compound, case, functional, remark, result
[SnCl₆]²⁻ anion in water, "octahedral, spin multiplicity 1", ωB97M-V/SMD//B3LYP-D4 with 12 explicit outer waters, -, total intrinsic atomic orbital (IAO) charge on the outer waters -0.30 e
zinc-blende aluminum arsenide, "beryllium-on-aluminum substitution (BeAl), net charge -1 per defect, number density 1 x 10^20/cm^3, scattering by free charge carriers excluded", HSE06 (partly with r2SCAN force constants) + T-matrix and Boltzmann transport, the same calculation in r2SCAN missed its lab check on dopants that give free carriers; the defect's scattering is probably a little low, defect contribution to the mean phonon scattering rate at 0.5 THz 0.0013 ns⁻¹; defect contribution to the mean phonon scattering rate at 1 THz 0.027 ns⁻¹; defect contribution to the mean phonon scattering rate at 1.5 THz 0.20 ns⁻¹; defect contribution to the mean phonon scattering rate at 2 THz 0.95 ns⁻¹; defect contribution to the mean phonon scattering rate at 3 THz 13 ns⁻¹; defect contribution to the mean phonon scattering rate at 4 THz 18 ns⁻¹
gaseous SiF(CH3)3, 10 Pa in N₂ carrier gas at 100 Pa, unimolecular rate theory on PBE0-D3(BJ), the same calculation in ωB97M-V missed its lab check on main-group rates; faster routes may be missing, log10(k_tot/s⁻¹) for one-step unimolecular decomposition at 100 °C -32.8; log10(k_tot/s⁻¹) for one-step unimolecular decomposition at 200 °C -22.7; log10(k_tot/s⁻¹) for one-step unimolecular decomposition at 300 °C -15.9; log10(k_tot/s⁻¹) for one-step unimolecular decomposition at 400 °C -10.8; T(k_tot = 0.01 s⁻¹) for one-step unimolecular decomposition 685 °C
host Al-O bond close to the interface of an amorphous Al₂O₃ film on amorphous InGaZnO₄, "0.3 Å into the amorphous InGaZnO4 from interface 1, total charge 0, reaction: among the atoms of Al-O + HF, a step that breaks In-O, In-O, In-O, In-O, In-O, O-Al and O-H and forms In-F, In-O, In-O, In-O, In-O, O-Al and O-H", HISS, one path at one site in one model; may include a change elsewhere in the stack; not checked against measurements, "energy of the reaction-path starting point relative to the neutral site and HF at infinite separation -0.69 eV; final-state energy on the reaction path, measured from the unreacted neutral site and isolated HF -0.52 eV"
gaseous MoCl(NH2), name: amidochloromolybdenum, ωB97M-V//ωB97X-D3(BJ), a ground state's spin is unsure, anion relaxation energy (E_relaxed − E_neutral geometry) -0.18 eV
"defective SrTiO₃ (perovskite, 8 f.u. cell, 1 Ti vacancy + 2 O vacancies)", "stress-free P1 cell, most stable ordering found, pseudocubic frame with a ≤ b ≤ c, single-domain state at 0 K, strain held fixed", r2SCAN+rVV10 with PBEsol's Born charges and ε∞, "this method missed its lab check; the cell is polar, so this may be a frozen ferroelectric's response; omits the quantum motion that keeps real SrTiO3 non-polar", average static dielectric constant 83.5; static dielectric constant along a 97.6; static permittivity ε_b 80.3; c-axis static dielectric constant 72.6
tetragonal (P42/nmc) Hf0.5Zr0.5O2 with Ca on 3.12% of the cation sites and compensating vacancies on 1.56% of the O sites, "clamped to the polar phase's (111) plane at 0% biaxial strain, in its own lowest orientation, one quasi-random Zr16Hf15CaO63 cell", DFT-PBEsol, not checked against measurements, mean electronic dielectric constant 5.32
hydroxylated α-cristobalite SiO₂(101) with 4.9 single silanols per nm², "etch step (*O)2(*S)SiF + H2O(g) → (*O)(*S)SiF(OH) + *OH (H2O breaking the Si-O back bond; S in place of one of the site's O neighbours), 1.63 nm² surface cell", transition-state theory on RPBE//r2SCAN+rVV10, r2SCAN+rVV10 missed its lab check on barriers, "log10 of the reaction rate per free site (s⁻¹) from the gas at 1 Torr and 25 °C -25.3; log10 of the reaction rate per free site (s⁻¹) from the gas at 1 Torr and 250 °C -13.7; log10 of the reaction rate per free site (s⁻¹) from the gas at 1 Torr and 600 °C -7.4; log10 k_ads→TS (s⁻¹) at 25 °C, adsorbed state as reactant -19.3; log10 k_ads→TS (s⁻¹) at 250 °C, adsorbed state as reactant -6.0"
O-site Cl dopant in a-InGaZnO₄ (270 K/ps quench), "averaged over sites, Fermi level at E_C, chemical potentials from ½Cl₂ and ½O₂", DFT-HSE06, "a learned potential made the glass; not checked against measurements; some of its traps are shallow in r2SCAN, and may ionise in a larger cell", formation energy in charge state -1 2.89 eV
bcc-Mo(110)/Ta₂N/bcc-Mo(110) with a roughly 10 Å melt-quenched Ta₂N layer, "min. energy over 3 small samples, stack read from bottom to top, orientation relationship: close-packed rows parallel", RPBE, the same calculation in r2SCAN missed its lab check; a learned potential made the glass; the film has reacted with the leads, "rigid W_sep at the weakest rigid cut 4.32 J/m^2; relaxed work of separation at the weakest rigid cut 3.21 J/m^2; unrelaxed W_ad, lower Mo/Ta₂N 4.80 J/m^2; rigid W_sep between the Ta₂N and the upper Mo 5.23 J/m^2"
gaseous OsO2⁻, "doublet, anion of: osmium dioxide", ωB97X-D3(BJ), -, harmonic wave number ν̃ of vibration 1 of 3 in order of increasing energy 152 1/cm; harmonic wave number ν̃ of vibration 2 of 3 in order of increasing energy 953 1/cm; harmonic wave number ν̃ of vibration 3 of 3 in order of increasing energy 1020 1/cm
gas-phase reaction La(OtBu)3 → La(OtBu)2 + OtBu, -, ωB97M(2)//PBE0-D3(BJ), not checked against measurements, bond-breaking enthalpy at 298 K 451.0 kJ mol⁻¹